Simulation summary

TiNiGeSi (Pm, #6) | PET-OMat-S (machine-learned potential) | bulk modulus: 126 GPa